Calculated properties

When wurtzite AlP (+1% [1-100] uniaxial strain) is calculated with PET-OMAD-S (machine-learned potential), the volume per atom is 20.6 A^3/atom. We ran DFT (PBEsol) on MgLuIn3Tl3 (P-4m2) ((001) plane strained biaxially by +0.5%) and found that its unit cell dimension a is 4.562 Å, its lattice parameter c is 9.487 Å, its crystallographic density Dx is 9.729 g/cc, its average distance from each atom to its closest neighbor is 3.226 Å, its minimum distance from Tl to its nearest neighbors is 3.226 Å and its maximum first-shell Tl–neighbour separation r_max is 3.321 Å. When a nanosheet of BN (under an in-plane biaxial strain of +2%) is calculated with DFT (r2SCAN), the IP is 6.11 eV. We ran DFT (LDA) on NiFe (C2/m) (-1.5% biaxial strain in the (100) plane) and found that its magnetic moment is 1.61 μ_B/atom. As measured, unstrained Fe0.5Ni0.5 (alloy, Fm-3m) has a saturation moment per atom of 1.56 μB (single crystal, 300 K, disordered, volume magnetization). When Li5TaO5 (C2/m) is calculated with rVV10, the volume per atom is 10.0 A^3/atom. When BePbAs2 (R3m) (-2.4% uniaxial strain along [11-20]) is calculated with PET-OMAD-S (machine-learned potential), the volume per atom is 22.7 A^3/atom. When MnVAsPb (P3m1) is calculated with DFT (PBEsol), the crystallographic density Dx is 9.503 g/cc, the average distance from each atom to its closest neighbor is 2.523 Å, the unit cell dimension a is 3.266 Å, the lattice parameter c is 7.340 Å and the ⟨d⟩ from the Pb site to its 6 NNs is 2.855 Å. When Sc2LaAlO6 (R3) (at p = 12 GPa) is calculated with SCAN, the computed bandgap energy is 4.82 eV. We ran vdW-DF-cx on IrCo2Ag (P4/mmm) and found that its volume per atom is 13.1 A^3/atom. We ran DFT (PBE) on a nanosheet of ZrTiSe2Te2 (under an in-plane biaxial strain of +0.75%) (remark: doubtful) and found that its E_vac − EF is 4.96 eV. We ran GFN1-xTB (tight binding) on WMoSe4 (P-6m2) (+3% biaxial strain in the (0001) plane) and found that its energy difference ΔE with respect to the unstrained lattice is 18.41 meV/atom and its direction-averaged in-plane stress σip (positive for tension) is 4.828 GPa. We ran optB88-vdW on GeHf2N4 (P21/m) and found that its electron band mass is 0.45 m_0.